tetragonal Sr3Nb5O15 (strontium niobium oxide) (P4/mbm) by DFT-HSE06 -> formation energy from the elements -2.92 eV atom⁻¹
NbO2 (P21/c) by r²SCAN+rVV10 -> formation energy from the elements -2.84 eV atom⁻¹ [measured: NbO2 (I41/a): formation enthalpy = -2.803 eV/atom (298 K)]
orthorhombic IrCu3 intermetallic (Pnma) by DFT-r2SCAN -> formation energy from the elements 0.03 eV atom⁻¹
Ag3NSeO3 (R3c) by DFT-HSE06 -> formation energy from the elements -0.03 eV atom⁻¹
orthorhombic Ca2Sn2Bi intermetallic (Cmmm), without spin polarization by r²SCAN+rVV10 -> formation energy from the elements -0.60 eV atom⁻¹
MgB2O4 (Pbcn) by DFT-r2SCAN -> formation energy from the elements -2.69 eV atom⁻¹
Sr2CaLa2Ti3O12 (P1) by DFT-r2SCAN -> formation energy from the elements -3.49 eV atom⁻¹
monoclinic K2Ba2O3 (potassium barium oxide) (C2/m) by DFT-r2SCAN -> formation energy from the elements -2.04 eV atom⁻¹